Calculated properties

At the HSE06, with r²SCAN's spin-orbit correction level, CaGa<sub>2</sub>Si<sub>2</sub>As<sub>2</sub> (#166) (wavelength: 850, thickness: 1000, diameter: 20, bias: 1, gap: HSE06, bands: hse06) shows a computed band gap in the photodiode of 0.72 eV.
According to HSE06, with r²SCAN's spin-orbit correction, Hg<sub>13</sub>Cd<sub>2</sub>As<sub>8</sub>Cl<sub>12</sub> (#14) has a computed band gap in the photodiode of 2.51 eV.
At the HSE06, with r²SCAN's spin-orbit correction level, Pd3P2Se6S2 (P-3m1) shows a computed band gap in the photodiode of 2.03 eV.
According to HSE06, with r²SCAN's spin-orbit correction, SrGe2O5 (Pbam) has a computed band gap in the photodiode of 4.17 eV.
According to HSE06, with r²SCAN's spin-orbit correction and a shift set by hand, ordered RuTe<sub>1.75</sub>Se<sub>0.25</sub> (#146) (wavelength: 670, thickness: 2500, diameter: 30, bias: 5, gap: HSE06, bands: semilocal, shift: 0.13) (remark: with an input set by hand) has a computed band gap in the photodiode of 0.97 eV.
According to HSE06, without spin-orbit coupling, AlN (Pbam) (wavelength: 193, thickness: 2000, diameter: 80, bias: 5, gap: HSE06, bands: semilocal) has a computed band gap in the photodiode of 5.46 eV.
According to G0W0 from r²SCAN, with r²SCAN's spin-orbit correction, Sr<sub>2</sub>LaAlGe<sub>2</sub>O<sub>9</sub> (#156) (wavelength: 248, thickness: 2000, diameter: 50, bias: 3, gap: G0W0, bands: semilocal) has a computed band gap in the photodiode of 4.46 eV.
According to HSE06, with r²SCAN's spin-orbit correction, CuBe<sub>2</sub>InSe<sub>4</sub> (#121) (wavelength: 429, thickness: 400, diameter: 20, bias: 0.8, gap: HSE06, bands: semilocal) has a computed band gap in the photodiode of 2.17 eV.